AM05 run on Br₃Cl₃PtRb₂ (R3m) (remark: doubtful: it includes the strain energy of another functional's geometry) finished: energy of formation = -1.13 eV/atom
GGA-PBE run on ordered Sn₀.₂₅Ge₀.₇₅ (P4̄m2) finished: density of states within about 0.4 eV of the Fermi level = 0.086 states/eV per atom, shear modulus (Hill average) = 33.93 GPa, Young's modulus (Hill average) = 83.29 GPa, energy of mixing from Ge and Sn in the Fd-3m structure = 41.55 meV/atom, Poisson's ratio (Hill average) = 0.227, longitudinal speed of sound in a polycrystal = 4.304 km/s